{"compound": "C4H14GaN", "space_group": "Pnma", "method": "HSE", "calculated energy gap [eV]": 6.6}
{"compound": "La8GeAs3Se4", "space_group": "R-3m, #166", "method": "r2SCAN+rVV10", "average volume per atom [Å³ per atom]": 29}
{"compound": "TaMnRuGe", "space_group": "F-43m, #216", "method": "HSE", "calculated min. direct gap [eV]": 1.44, "calculated energy gap including spin-orbit interaction [eV]": 0.56, "calculated min. direct gap (incl. SOC) [eV]": 1.40}
{"compound": "Rb2PtI4", "space_group": "I4/mmm, #139", "method": "r2SCAN with spin–orbit coupling", "SOC-induced valence-band spin splitting [meV]": 0.00, "α (VB spin splitting) [eV Å]": 0.00, "conduction-electron spin splitting [meV]": 0.00, "conduction band spin splitting parameter αc [eV Å]": 0.00}